TiV2O4 (Fd-3m), (100) surface, on: cation; r2SCAN+U; ΔE_O* (metal/metalloid ion site) -1.86 eV